Compound & Symmetry & Case & Theory & Result \\
\hline
SbAsSe3 & P21/c & temperature: 300 & r2SCAN+rVV10 & largest principal value of the r2SCAN BTE lattice thermal conductivity tensor at 300 K 2.68 W/mK; mean κ_lat at 300 K with no phonon–isotope scattering (r2SCAN phonon BTE) 1.66 W/mK; Γ_4ph/Γ_total of heat-carrying phonons at 300 K (r2SCAN, BTE) 9.4 %; phonon mean free path at which the normalized cumulative κ_L reaches 0.5 (BTE with r2SCAN, T = 300 K) 21.8 nm; BTE-calculated LTC along the a axis at 300 K using r2SCAN 1.61 W/mK; BTE-calculated b-direction phonon thermal conductivity κ_ph at 300 K in r2SCAN 0.64 W/mK \\
In3Zr2Sc3 & P63/mcm & (21-30) slab & DFT-r2SCAN & γ_surf 1.38 J/m^2 \\